Calculated properties

Formula & Symmetry & Case & Method & Mean phonon Γ/ω (r2SCAN+vdW, 300 K) [%] \\
\hline
Cs3HoS3 & C2/m & temperature: 300 & Boltzmann equation in r2SCAN+rVV10 & 8.8 \\